{"formula": "alpha-quartz SiO2", "sg": "P3_221, #154", "case": "fluorine-fluorine pair (F(i)–F(O)), charge 0, C1 symmetry, local vibrational mode: the highest of 2, mainly a stretch of Si-F, in a phonon gap", "xc": "r2SCAN", "fractional contribution to the mode's kinetic energy from the defect fluorine atom whose nearest silicon neighbour is closer": 0.41, "kinetic energy fraction of the mode localized on a Si neighbor at 1.58 Å from the defect F": 0.34, "fractional contribution to the mode's kinetic energy from the defect fluorine atom whose nearest silicon neighbour is further away": 0.08, "kinetic energy fraction of the mode localized on a Si neighbor at 1.59 Å from the defect F": 0.07, "angle between the c axis and the displacement of the defect F atom with the shorter nearest-Si distance [degrees]": 61}
{"formula": "β-Si3N4", "sg": "P6_3/m, #176", "case": "titanium-silicon pair (TiSi–SiN), charge +3, Cs symmetry, local vibrational mode: the 3rd highest of 4, mostly of atoms other than the defect's Si, in a phonon gap", "xc": "r2SCAN", "proportion of the vibrational mode's kinetic energy carried by an N neighbour 1.73 Å away from the Si of the defect (greater share of 2 such neighbours)": 0.26, "KE(N)/KE(mode) for N at 1.73 Å from defect Si (lower ratio of 2 such atoms)": 0.15, "mode kinetic energy fraction on the top contributor of 3 nearby N atoms": 0.12, "squared amplitude of the normalised mass-weighted eigenvector on a nearby N atom (2nd largest value among 3 such atoms)": 0.07, "fraction of the mode's kinetic energy on a nearby N atom (3rd largest contribution among 3 such atoms)": 0.06}
{"formula": "ordered Hf0.5Zr0.5O2", "sg": "Pc, #7", "case": "magnesium-carbon pair (MgHf–CO), polar orthorhombic phase, Hf and Zr in alternate (001) planes, charge +2, at a 3-fold site of O, C1 symmetry, local vibrational mode: the 3rd highest of 3", "xc": "r2SCAN", "remark": "may lie within the host's longitudinal optical band", "mode kinetic energy fraction on O at 1.30 Å from the defect's C": 0.42, "mode kinetic energy fraction on O at 1.32 Å from the defect's C": 0.40, "proportion of the vibrational mode's kinetic energy localised on the carbon of the defect": 0.16}
{"formula": "alpha-Al2O3", "sg": "R-3c, #167", "case": "hydrogen-calcium pair (H(i)–Ca(Al)), charge +2, C1 symmetry, local vibrational mode: the highest of 2, mainly a stretch of O-H", "xc": "r2SCAN", "proportion of the vibrational mode's kinetic energy localised on the hydrogen of the defect": 0.94, "mode kinetic energy fraction on O at 0.99 Å from the defect's H": 0.06, "polar angle θ of the displacement relative to c (defect H) [degrees]": 39}
{"formula": "Si", "case": "hydrogen-hydrogen pair (H(i)–H(i)), charge 0, nearly D2d symmetry, local vibrational mode: the 3rd highest of 4, mainly a rattling of the whole H2 molecule", "xc": "r2SCAN", "mode kinetic energy fraction on the second of the defect's two H atoms": 0.53, "fraction of the mode's kinetic energy on one of the two H atoms of the defect": 0.44, "angle between ⟨100⟩ and the displacement of the other of the two H atoms in the defect [degrees]": 20}
{"formula": "monoclinic ZrO2", "sg": "P21/c", "case": "Si on Zr's site next to interstitial H, charge -1, C1 symmetry, local vibrational mode: the 5th highest of 6, a bend or wag of H across its bond to Si", "xc": "r2SCAN", "proportion of the vibrational mode's kinetic energy localised on the hydrogen of the defect": 0.61, "mode kinetic energy fraction on O at 1.66 Å from the defect's Si": 0.12, "mode kinetic energy fraction on O at 1.63 Å from the defect's Si": 0.10, "mode kinetic energy fraction on O at 1.64 Å from the defect's Si": 0.08, "proportion of the vibrational mode's kinetic energy localised on the silicon of the defect": 0.05}
{"formula": "GaN", "case": "hydrogen-boron pair (H(i)–B(Ga)), charge +1, Cs symmetry, local vibrational mode: the 7th highest of 13", "xc": "r2SCAN", "remark": "may lie within the host's longitudinal optical band", "proportion of the vibrational mode's kinetic energy localised on the boron of the defect": 0.54, "fractional contribution to the mode's kinetic energy from the largest contributor of 3 nitrogen atoms 1.52 Å from the defect's boron": 0.10, "proportion of the vibrational mode's kinetic energy carried by an N neighbour 1.52 Å away from the B of the defect (2nd greatest share of 3 such neighbours)": 0.10, "kinetic energy distribution (KED) fraction for the 3rd most contributing of 3 N atoms located 1.52 Å from the defect B": 0.09, "polar angle θ of the displacement relative to c (defect B) [degrees]": 74}
{"formula": "monoclinic HfO2", "case": "nitrogen-tin pair (N(i)–Sn(Hf)), charge +3, C1 symmetry, local vibrational mode: the 2nd highest of 2", "xc": "r2SCAN", "remark": "the structure may be metastable in r2SCAN; may lie within the host's longitudinal optical band", "proportion of the vibrational mode's kinetic energy localised on the nitrogen of the defect": 0.55, "mode kinetic energy fraction on O at 1.39 Å from the defect's N": 0.20, "proportion of the vibrational mode's kinetic energy carried by an O neighbour 1.43 Å away from the N of the defect (greater share of 2 such neighbours)": 0.05, "KE(O)/KE(mode) for O at 1.43 Å from defect N (lower ratio of 2 such atoms)": 0.04}
{"formula": "4H-SiC", "case": "vanadium on the silicon site paired with a silicon-on-carbon antisite, 4H polytype, charge +2, Cs symmetry, local vibrational mode: the 5th highest of 5, mostly of atoms other than the defect's Si, in a phonon gap", "xc": "r2SCAN", "kinetic energy fraction of the mode localized on a C neighbor at 1.92 Å from the defect Si": 0.32, "fraction of the mode's kinetic energy on a nearby C atom (larger contribution of 2 such atoms)": 0.23, "fractional contribution of a nearby carbon atom to the kinetic energy of the mode (lesser of 2 such contributions)": 0.09}
{"formula": "InGaZnO4", "sg": "P2/m, #10", "case": "oxygen-tin pair (O(i)–Sn(Ga)), Ga and Zn ordered in rows, charge -1, Cs symmetry, local vibrational mode: the 2nd highest of 2 found about its light atoms, mainly a stretch of Sn-O", "xc": "r2SCAN", "remark": "further local modes may be missing", "proportion of the vibrational mode's kinetic energy localised on the oxygen of the defect": 0.34, "mode kinetic energy fraction on the top contributor of 3 nearby O atoms": 0.19, "squared amplitude of the normalised mass-weighted eigenvector on a nearby O atom (2nd largest value among 3 such atoms)": 0.14, "fraction of the mode's kinetic energy on a nearby O atom (3rd largest contribution among 3 such atoms)": 0.09, "kinetic energy fraction of the mode localized on a Sn neighbor at 1.93 Å from the defect O": 0.02}
{"formula": "GaAs", "case": "boron on the gallium site (BGa), charge 0, Td symmetry, local vibrational mode: the only one, 3-fold degenerate", "xc": "r2SCAN", "proportion of the vibrational mode's kinetic energy localised on the boron of the defect": 0.94}
{"formula": "AlN", "case": "nitrogen-hydrogen pair (N(i)–H(i)), charge -2, Cs symmetry, local vibrational mode: the 4th highest of 4", "xc": "r2SCAN", "proportion of the vibrational mode's kinetic energy localised on the nitrogen of the defect": 0.41, "normalised kinetic energy distribution (KED) weight in the mode for a neighbouring N atom 1.55 Å away from the defect's N": 0.40, "proportion of the vibrational mode's kinetic energy carried by an Al neighbour 1.75 Å away from the H of the defect (greater share of 2 such neighbours)": 0.05, "KE(Al)/KE(mode) for Al at 1.75 Å from defect H (lower ratio of 2 such atoms)": 0.05, "polar angle θ of the displacement relative to c (defect N) [degrees]": 74}
{"formula": "c-BAs", "case": "hydrogen-hydrogen pair (H(i)–H(i)), charge 0, C3v symmetry, local vibrational mode: the 3rd highest of 6, a bend or wag of H across its bond to B, 2-fold degenerate", "xc": "r2SCAN", "remark": "the cell may be too small", "E_kin(atom)/E_kin(mode) for the defect H nearest to B": 0.98}
{"formula": "wurtzite ZnO", "sg": "P63mc", "case": "Na on Zn's site next to interstitial H, charge 0, Cs symmetry, local vibrational mode: the 2nd highest of 4, a bend or wag of H across its bond to O", "xc": "r2SCAN", "proportion of the vibrational mode's kinetic energy localised on the hydrogen of the defect": 0.96, "polar angle θ of the displacement relative to c (defect H) [degrees]": 17}
{"formula": "tungstenite (WS2)", "sg": "P6_3/mmc, #194", "case": "hydrogen in an interstitial position (H(i)), 2H polytype, at the measured lattice, charge -1, Cs symmetry, local vibrational mode: the 2nd highest of 4, a bend or wag of H across its bond to S", "xc": "r2SCAN", "proportion of the vibrational mode's kinetic energy localised on the hydrogen of the defect": 0.97, "mode kinetic energy fraction on S at 1.48 Å from the defect's H": 0.03, "polar angle θ of the displacement relative to c (defect H) [degrees]": 39}
{"formula": "2H-WSe2", "case": "hydrogen-hydrogen pair (H(i)–H(i)), 2H polytype, at the measured lattice, charge 0, Ci but nearly C2h symmetry, local vibrational mode: the 2nd highest of 5, mainly a rattling of the whole H2 molecule", "xc": "r2SCAN", "fraction of the mode's kinetic energy on one of the two H atoms of the defect": 0.49, "mode kinetic energy fraction on the second of the defect's two H atoms": 0.49, "polar angle θ of the displacement relative to c (other H of the two in the defect) [degrees]": 3}